DFT results

Sr5Si6 (Cmmm) by r²SCAN -> shear modulus G 35.6 GPa, modulus of elasticity 86.3 GPa, Poisson's ratio 0.21, ρ 3.48 g/cm³, bulk modulus B 50.0 GPa, universal anisotropy 0.15
LaGa2Al3 (C2/m) by r²SCAN -> shear modulus G 25.3 GPa, modulus of elasticity 68.2 GPa, Poisson's ratio 0.35, ρ 4.96 g/cm³, bulk modulus B 72.8 GPa, universal anisotropy 4.0